Simulation summary

[optB88-vdW on rev-vdW-DF2 geometries] pristine RuAl(110), ordered monolayer of C6H6O (R-OH → RO* + ½ H2, R = phenyl), molecular coverage 3.19 nm⁻², 2 per periodic cell (remark: not checked against measurements; r2SCAN+rVV10's magnetism here may be an artefact; a ring has leant over, and binds through its carbons): average reaction energy per adsorbate (uncoated surface and gas as reference, negative = favourable) = -1.53 eV
[optB86b-vdW on r²SCAN geometries] TiSi (titanium monosilicide) (Pnma), Pdᵢ diffusion, a > c > b (remark: not checked against measurements): activation energy for migration in the [010] direction = 1.49 eV, migration energy for three-dimensional diffusion = 1.74 eV, highest saddle-point energy along the Pd diffusion path relative to bulk Pd = 4.54 eV
[RPBE on r²SCAN geometries] Nb (Im-3m), Co on Nb's site at the coherent twin boundary on (112), after sliding sideways from the ideal structure (remark: not checked against measurements; this method finds another magnetic state): segregation energy at the site closest to the fault plane (negative = bound) = 0.027 eV, E_seg at the near-fault site favoured by r2SCAN but not by this method, negative for binding = 0.067 eV
[r²SCAN] Σ59 (553)[1-10] symmetric tilt grain boundary in fcc Cu, loaded normal to the GB at 0 K, lateral dimensions fixed, 50-site bicrystal, minimum width 2.5 Å, GB spacing 12 Å, 450 eV cutoff, strain relative to the clean bicrystal length, tension positive: normal traction at 0% strain = 0.1 GPa, normal traction at 3% strain = 5.9 GPa, normal traction at 6% strain = 9.7 GPa
[r²SCAN+rVV10] clean Co(0001) surface, W atom (in Cl4W; bonded to 4 Cl, and to 4 Co of the surface) of the adsorbed product of the step WCl5 → WCl4* + Cl*, surface coverage 1.19 nm⁻² (remark: the program warned about the relaxation's electronic state; the product may have lower forms): minimum bond distance r_min(W–Cl) = 2.29 Å, W-Cl bond length (max) = 2.42 Å, shortest W–Co bond length to the surface = 2.26 Å, largest W(adsorbate)–Co(surface) bond distance = 3.01 Å, z − z(top heavy atom of the adsorbate-free surface) = 2.1 Å
[LAK on r²SCAN geometries] In-Ga-Zn oxide (amorphous, 2:3:1 metal atomic ratio), O atom (bonded to 1 In and 2 Ga; 2.42 Å from the defect) at interstitial H (charge +1; as a hydroxyl; nearest metals Ga at 2.4 Å, Ga at 2.5 Å, Ga at 2.6 Å, In at 2.8 Å and Zn at 2.8 Å) (remark: such values missed their lab check; a learned potential made the glass): ¹⁷O quadrupolar coupling constant C_Q = 4.56 MHz
[r²SCAN+rVV10 on r²SCAN geometries] an extra Ni atom in hydrogenated amorphous silicon carbonitride (SiCN:H) with 21% H, mean over cells' lowest sites (remark: not checked against measurements; the glass is a bond-switching model; the guest binds to a flaw of the glass in some cells): (0/2+) level relative to the valence band maximum = 0.74 eV, (1−/0) level relative to the valence band maximum = 1.82 eV
[r²SCAN+rVV10] polar orthorhombic (Pca21) Hf₀.₅Zr₀.₅O₂ with Cr on 12.5% of the cation sites and compensating vacancies on 3.12% of the O sites, no applied stress, one SQS realization with cell contents Hf₁₄Zr₁₄Cr₄O₆₂: ECN of Cr = 5.3
[rev-vdW-DF2] CH₂CH₂OH on Ir(111) in the presence of preadsorbed Cp (1.9 × 10¹⁴ cm⁻²), simulation cell of 1.61 nm² in the surface plane (remark: the layer has a lower arrangement that the search missed): Bader charge on the adsorbate (net) = -0.15 e, adsorbate-induced work function change = -0.19 eV, largest harmonic frequency of the adsorbed species = 3444 cm-1
[r²SCAN+rVV10] TiN(111), with a full layer of NH in the places of the next N, reaction N-TiCl3* + N2H4 → N-TiCl2(NHNH2)* + HCl (co-reactant's ligand exchange; following N-H* + TiCl4 → N-TiCl3* + HCl; the grafted Ti is bonded to one N and two NH of the surface), 0.93 nm² slab cell (remark: not checked against measurements): ΔE_ads before reaction (negative if bound) = -1.01 eV, energy of reaction between isolated reactants and isolated products = 0.99 eV, best-site reaction energy including product desorption, from separated reactants to separated products (best of the sites found) = 0.53 eV, reaction energy to the adsorbed product state, referenced to the separated reactants, before desorption = 0.59 eV, product desorption energy = 0.40 eV
[r²SCAN with a full core hole] amorphous In-Ga mixed oxide with a molar In-to-Ga ratio of 1:2, O atom (of a hydroxyl; neighbours Ga at 1.92 Å (which has 4 O), In at 2.13 Å (6 O); H at 0.976 Å; 0.98 Å from the defect) at interstitial H (charge +1; as a hydroxyl; nearest metals Ga at 2.5 Å, In at 2.6 Å, Ga at 2.7 Å, Ga at 2.8 Å and In at 3.2 Å) (remark: such values missed their lab check; a learned potential made the glass): oxygen K-edge absorption threshold shift ΔE relative to the same atom in the absence of the defect = 2.31 eV, E_centroid(with defect) − E_centroid(without defect) for the same atom's O K-edge absorption = 1.06 eV
[rev-vdW-DF2 on r²SCAN+rVV10 geometries] hydrogenated amorphous carbon with 36 atomic percent hydrogen (simulated as C₉₆H₅₄), reaction C=C + HBr → C(Br)-CH of one molecule with one C=C bond, at one 1.34 Å bond picked for a low transition state, with the attacked C bonded to 3 C, and the double bond's other C to 1 H and 2 C at angles of 119° and 126° to the bond (remark: the same calculation in r2SCAN+rVV10 missed its lab check on reaction energies; the glass is a bond-switching model): product-state energy with the free molecule plus empty glass as the zero of energy (negative = more stable) = -0.57 eV
[DD-PBE0 on HSE06 geometries] cubic gallium arsenide, sulfur–nitrogen defect pair (S(As)–N(As)), q = 0, S = 1/2, approximate Cs symmetry (remark: this charge is never the stable one; probably depends on the cell's size): total spin population on the As atoms = 0.34 electrons, total spin population on the Ga atoms = 0.53 electrons, total spin population on the N atoms = 0.08 electrons, total spin population on the S atoms = 0.05 electrons
[r²SCAN+rVV10] (001)-oriented polar orthorhombic ZrO₂ (space group Pca2_1) between short-circuited (110)-oriented molybdenum electrodes, 8 cation planes thick, bcc Mo strained to fit the film, abrupt single-domain model, polarization counted from cubic fluorite, with 1/2 H added for each outermost cation at its top interface, polarized away from the top interface, at the interface that the polarization points away from (remark: not checked against measurements): area-normalised count of contacts from film hydrogen to electrode molybdenum = 8.8 per nm², minimum distance between H in the film and Mo in the electrode = 1.84 Å, average H(film)–Mo(electrode) contact distance = 1.96 Å, area-normalised count of contacts from film oxygen to electrode molybdenum = 17.5 per nm², minimum distance between O in the film and Mo in the electrode = 2.06 Å, average O(film)–Mo(electrode) contact distance = 2.17 Å
[LAK on r²SCAN geometries] amorphous In2O3, O atom (bonded to 4 In; 3.07 Å from the defect) at interstitial H (charge -1; as a hydroxyl; nearest metals In at 2.3 Å, In at 2.6 Å, In at 2.7 Å, In at 2.9 Å and In at 3.0 Å) (remark: such values missed their lab check; a learned potential made the glass; metals trap two of the electrons, and in HSE06 such forms are almost never as stable as charge +1; includes a lasting rearrangement of the glass): ¹⁷O quadrupolar coupling constant C_Q = 1.45 MHz
[HSE] zeta-niobium pentoxide, iridium dopant on a niobium site: dNN(Ir–O) at q = +4 = 1.76 Å, displacement of Ir from the lattice site in charge state +4 = 0.26 Å, dNN(Ir–O) at q = +3 = 1.76 Å, displacement of Ir from the lattice site in charge state +3 = 0.24 Å, dNN(Ir–O) at q = +2 = 1.78 Å, displacement of Ir from the lattice site in charge state +2 = 0.21 Å
[r²SCAN+rVV10//rev-vdW-DF2] solid Ce(C13H32N3Si2)2(C6H16NSi) (C13H32N3Si2 has SMILES CC(C)N=C([N-]C(C)C)N([Si](C)(C)C)[Si](C)(C)C, C6H16NSi has SMILES CC(C)[N-][Si](C)(C)C), 4 formula units per primitive cell of the P21/c molecular crystal (remark: the same calculation in rev-vdW-DF2 missed its lab check on differences between like compounds): sublimation energy excluding zero-point and thermal contributions = 179.0 kJ mol⁻¹, estimated sublimation enthalpy ΔH_sub at 298 K (static ΔE_sub − 2RT) = 174.0 kJ mol⁻¹
[transition-state theory on r²SCAN+rVV10] clean Si(001)-(2×1) under +1.5% biaxial strain, reaction Ge2H6(g) → GeH3* + GeH3* (dissociative adsorption; the two halves go to facing atoms of two dimer rows) at whichever two nearby dimer atoms give the lowest path (bare Si and bare Si), 2.44 nm² slab cell (remark: this method missed its lab check on barriers; a barrierless path may exist; a spin crossing wasn't calculated; the path was followed in a higher electronic state): log10 k (s⁻¹) for barrier crossing from the adsorbed state, 400 °C = 7.9, log10 k (s⁻¹) for barrier crossing from the adsorbed state, 600 °C = 9.1
[optB88-vdW//rev-vdW-DF2] reaction SiH₂I₂* → SiH₂I* + I* on Si-terminated tetragonal MoSi₂(112) precovered with 2.4 (CH₃)₃CN per nm², simulation cell of 1.65 nm² in the surface plane (remark: the same calculation in rev-vdW-DF2 missed its lab check on clean surfaces' barriers; any barrier to entering the layer is left out): saddle-point energy with respect to the gaseous reactant = -0.05 eV
[r²SCAN] h-boron nitride, boron–boron defect pair (B(N)–B(N)), -2 charge state, lattice parameters fixed at experimental values: atoms-in-molecules (AIM) charge of one nitrogen atom 2.6 Å from the defect's center = -2.26 e, atoms-in-molecules (AIM) charge of one boron atom 3.2 Å from the defect's center = 2.22 e, atoms-in-molecules (AIM) charge of one nitrogen atom 3.3 Å from the defect's center = -2.23 e, mean Bader charge per atom for 3 N atoms lying 3.4 Å from the defect center = -2.24 e, mean Bader charge per atom for 2 N atoms lying 3.7 Å from the defect center = -2.21 e
[PBEsol ΔSCF on r²SCAN+rVV10 geometries] beta-Ga₂O₃ (010) (clean surface), N atom (in NH2; bonded to 2 H, and to 2 Ga of the surface) of the adsorbed product of the step NH3 → NH2* + H* (NH3 dissociates at a bond to H), surface coverage 0.73 nm⁻² (remark: not checked against measurements; the surface is metastable, as it has a lower form; the product may have lower forms): N 1s CLS relative to N coordinated to 3 H in an isolated NH₃ molecule = -0.19 eV
[r²SCAN] WSi₂ (C11b) (211) twin boundary with Ti on W sites, solute at the W site with the most free volume, 1 atom per 0.85 nm² (remark: not checked against measurements): bulk-to-segregation-site energy difference for the solute, substitutional in bulk WSi₂ as reference (negative = exothermic segregation) = -0.43 eV
[r²SCAN-D4//ωB97X-D3(BJ)] intermediate of the gas-phase ligand exchange Ir(acac)(CO)2 + TiCl4 → IrCl(CO)2 + Ti(acac)Cl3, singlet, with both the old and the new bonds; acac: acetylacetonate (remark: not checked against measurements): enthalpy relative to the separated reactants at 298 K = -42.1 kJ mol⁻¹
[r²SCAN+rVV10] initially bare tetragonal SrTiO3(001), SrO-ended, after replacing 0.8 O per nm² by S, lateral cell area of 1.21 nm² (remark: from a provisional projection): initial-state average ICOHP of the back bonds to O left unbroken, for surface Sr that gains 1 added S neighbors = -0.63 eV, back-bond strength as mean ICOHP after modification, intact Sr–O bonds of surface Sr bonded to 1 added S = -0.58 eV
[PBEsol on HSE06 geometries] monoclinic hafnium oxide (P2₁/c), tantalum–barium defect pair (Ta(Hf)–Ba(Hf)), charge state -2, total spin 1/2, approximate point group C1: total spin population on the Ba atoms = 0.00 electrons, total spin population on the Hf atoms = 0.16 electrons, total spin population on the O atoms = 0.30 electrons, total spin population on the Ta atoms = 0.54 electrons
[r²SCAN on r²SCAN+rVV10 geometries] amorphous Al2SiO5, reaction Al-O + HCl → Al-Cl + H-O of one molecule with one Al-O bond, lowest found in a search over such bonds (remark: barely checked against measurements; a learned potential made the glass; probably about 0.2 eV too low, to judge by coupled cluster on molecules; the search is unsure in glasses with a metal; the molecule may have easier ways to react): transition-state energy relative to the gas-phase molecule and pristine glass = 0.02 eV
[r²SCAN] amorphous In-Ga-Zn oxide (In:Ga:Zn = 10:1:1), Ga atom (bonded to 4 O; 2.84 Å from the defect) at an O vacancy holding one H (charge +1; as H on metal; the missing O was bonded to 2 In and 1 Ga; nearest metals In at 1.8 Å, In at 2.2 Å, Ga at 2.8 Å, In at 3.2 Å and In at 3.6 Å) (remark: such values missed their lab check; a learned potential made the glass): ⁷¹Ga NMR quadrupolar coupling parameter C_Q = 19.2 MHz, asymmetry parameter η of the electric field gradient tensor = 0.62
[r²SCAN+rVV10] regular Si-O bond near the interface of HfO2/nitrided SiO2 on Si(001), 1.4 Å into the amorphous SiO2 from interface 2, the first interface of SiO2 with HfO2, total charge 0, reaction: Si-O + H2O → Si-OH + H-O (remark: one path at one site in one model; the reactants have a lower arrangement; not checked against measurements): EIS relative to neutral site + H₂O(g) = -0.46 eV
[LC-ωPBE-D3(BJ)/SMD//B3LYP-D4] the aqueous cleavage of the Hf-O bond of HfF3-OSi(OH)3 (a cluster model of a silicate of Hf) by F⁻, 3 further explicit waters, etchant at 1 mol/L, a path on which the metal first binds the new group (remark: this method missed its lab check; the change with temperature is unreliable; the metal has fewer neighbors than in many solids, so may react far more easily than its film; the metal may hold too few waters; ωB97M-V's barriers on metals are below measured ones; forms with a further bridge, which can be much lower, were left out): log10(k_Eyring/s⁻¹) per bond at 80 °C with 1 mol/L etchant = 4.7
[HSE06 on r²SCAN geometries] an extra W atom in borosilicate glass with four B to 15 Si, charge +1, Fermi level at mid-gap, mean over cells' lowest sites (remark: not checked against measurements; the glass is a bond-switching model): solution energy (atomic W reference) = -1.82 eV
[ωB97M-V//ωB97X-D3(BJ)] AlH₂F + H₂ → AlH₃ + HF (gas-phase protonolysis): ΔHr(T = 298 K) = 176.7 kJ mol⁻¹, reaction free energy ΔG at 100 °C and 1 bar = 173.2 kJ mol⁻¹, reaction free energy ΔG at 200 °C and 1 bar = 172.5 kJ mol⁻¹, reaction free energy ΔG at 300 °C and 1 bar = 171.9 kJ mol⁻¹, reaction free energy ΔG at 400 °C and 1 bar = 171.4 kJ mol⁻¹
[HSE] wurtzite AlN (P63mc), Ti on Al's site next to Zr on Al's site, charge 0, spin 1, about Cs symmetry, nucleus: Zr with 5 N at 2.03 to 2.70 Å, part of the defect, 2.81 Å from the atom with the most spin (remark: hardly checked against measurements for such a metal; the ground state is unsure; much of the isotropic part may be the PAW potential's error; the isotropic part is numerically unsure by about 3 MHz; the orbital term is left out, and may be large; the isotropic part lacks core polarization): isotropic ⁹¹Zr HFCC = 11.8 MHz